DFT results

The etch step (*Ge)2GeCl2 + Cl(g) → (*Ge)GeCl3 + *Ge• (Cl• breaking the Ge-Ge back bond; once the site has reacted with 1 Cl2) on Ge(100) 2×1 with both atoms of every dimer bearing one Cl (surface area of 1.28 nm² per cell) was studied in transition-state theory on HSE06-D3(BJ)//r²SCAN+rVV10 with a ωB97M-V cluster correction (remark: r2SCAN+rVV10 missed its lab check on barriers; includes the strain of a crowded layer; semilocal DFT tends to lower or remove radicals' barriers; the path was followed in a higher electronic state), where its log10 of the unimolecular rate constant in s⁻¹ at 25 °C, adsorbed state to transition state equals 7.9, its log10 of the unimolecular rate constant in s⁻¹ at 250 °C, adsorbed state to transition state equals 9.5 and its log10 of the unimolecular rate constant in s⁻¹ at 600 °C, adsorbed state to transition state equals 10.3. The reaction O-SiCl3* + H2O + H2O → O-SiCl2(OH)* + HCl + H2O (co-reactant's ligand exchange; following O-H* + SiCl4 → O-SiCl3* + HCl; the grafted Si is bonded to one O of the surface) on α-cristobalite SiO2(101) surface with a single-silanol density of 4.9 nm⁻² (A = 1.63 nm² per surface cell) was studied in transition-state theory on RPBE//r²SCAN+rVV10 (remark: r2SCAN+rVV10 missed its lab check on barriers; a higher saddle may lie on the way; the products lie above the transition state), where its log10 of the rate coefficient in s⁻¹ for crossing the barrier out of the adsorbed state at 100 °C equals 1.4, its log10 of the rate coefficient in s⁻¹ for crossing the barrier out of the adsorbed state at 200 °C equals 3.5, its log10 of the rate coefficient in s⁻¹ for crossing the barrier out of the adsorbed state at 300 °C equals 4.9 and its log10 of the rate coefficient in s⁻¹ for crossing the barrier out of the adsorbed state at 400 °C equals 5.9. Within transition-state theory on HSE06-D3(BJ)//r²SCAN+rVV10, the reaction NH3(g) → NH2* + H* (dissociative adsorption) at facing atoms of two dimer rows (bare Si and bare Si) on clean 2×1-reconstructed Si(001) (in-plane supercell area of 2.36 nm²) (remark: r2SCAN+rVV10 missed its lab check on barriers; its electronic state is in doubt; the path was followed in a higher electronic state) is found to have a common logarithm of the rate coefficient in s⁻¹ for reaction from the adsorbed state at T = 1000 °C of 7.7. Within transition-state theory on r²SCAN+rVV10, the reaction CH3* + H* → CH4(g) (recombinative desorption) at two top atoms that surface each other across a trough (Ge-CH3 and Ge-H) on otherwise H-passivated Si(110) surface (A = 1.25 nm² per surface cell) (remark: this method missed its lab check on barriers; a state with two lone dangling bonds may have a lower, spin-polarized form) is found to have a lg(k/s⁻¹), path start → TS, at 400 °C of -4.3, a lg(k/s⁻¹), path start → TS, at 600 °C of -0.3, a lg(k/s⁻¹), path start → TS, at 800 °C of 2.2 and a lg(k/s⁻¹), path start → TS, at 1000 °C of 3.9. Within transition-state theory on rev-vdW-DF2//r²SCAN+rVV10, the etch step (*N)2(*NH)Si(SH) + HF(g) + H2O(g) → (*N)2(*NH)SiF + H2O(g) + H2S(g) (HF replacing SH, with H2O as the proton's relay) on β-Si3N4(0001) with 6.0 NH2 and 6.0 NH per nm² (1.50 nm² cell) (remark: r2SCAN+rVV10 missed its lab check on barriers; a barrierless path may exist; a higher saddle may lie on the way; a lower adsorbed state, with the proton already passed, may exist) is found to have a common logarithm of the rate coefficient in s⁻¹ for crossing the barrier from the adsorbed state at 25 °C of -14.6, a common logarithm of the rate coefficient in s⁻¹ for crossing the barrier from the adsorbed state at 250 °C of -3.0 and a common logarithm of the rate coefficient in s⁻¹ for crossing the barrier from the adsorbed state at 600 °C of 3.2. The reaction SiH2Cl2(g) → SiH2Cl* + Cl* (dissociative adsorption; SiH2Cl goes to the C atom and Cl to the Si atom) at the two atoms of one dimer (bare Si and bare C) on otherwise H-terminated Si(001)-(2×1) (A = 2.36 nm² per surface cell) was studied in transition-state theory on ωB97M-V//r²SCAN+rVV10 with a CCSD(T) cluster correction (remark: r2SCAN+rVV10 missed its lab check on barriers), where its log10 of the rate coefficient in s⁻¹ for crossing the barrier out of the adsorbed state at 800 °C equals 11.1 and its log10 of the rate coefficient in s⁻¹ for crossing the barrier out of the adsorbed state at 1000 °C equals 11.2.